DFT results

At the r2SCAN+rVV10 level, the reaction O-Si(SiCl3)Cl2* + H2O → O-SiCl2(OH)* + SiHCl3 (co-reactant's ligand exchange; following O-H* + Si2Cl6 → O-Si(SiCl3)Cl2* + HCl; the grafted Si is bonded to one O of the surface; SiCl3 = trichlorosilyl) on low-cristobalite SiO2(101) carrying 4.9 single (Q³) SiOH groups per 100 Å² (simulation box cross-sectional area: 1.63 nm2) shows a calculated electronic gap of the thin slab model with its surface states prior to the reaction step of 6.02 eV.

At the r2SCAN+rVV10//rev-vdW-DF2 level, SiH-covered Rh(100) (slab area 1.16 × 10⁻¹⁴ cm² per cell) (remark: a forced packing, past saturation) shows an adsorbate formation energy averaged over the layer, 14.6 nm⁻², with chemical potentials set by SiH4(g) and H2(g) of -1.90 eV.

At the r2SCAN level, a Ga atom (with a share of the trapped electrons; neighbours O at 1.96, 2.05, 2.05 and 2.16 Å; nearest metal Ga at 2.88 Å; 1.78 Å from the defect) at an O vacancy (charge 0; the missing O was bonded to 1 In and 2 Ga; nearest metals Ga at 1.8 Å, In at 1.8 Å, Ga at 2.6 Å, Ga at 3.3 Å and Ga at 3.3 Å) in non-crystalline In–Ga–Zn oxide with [In]:[Ga]:[Zn] = 1:4:1 (remark: not checked against measurements; a learned potential made the glass; with the core hole its sign may differ) shows an initial-state Ga 1s binding energy relative to the average for gallium in the defect-free film of 0.28 eV and an initial-state ΔBE(Ga 1s) vs. the same atom without the defect of 0.33 eV.

According to HSE06, the W-H pair (W_Hf–H_i) in m-HfO2 (total magnetic moment 2 μB for q = -1 and 1 μB for q = -2, metastable configuration at q = -1) (remark: such energies were too low in their lab check) has a vertical photoionisation energy for electron release from charge state -2 of 2.38 eV.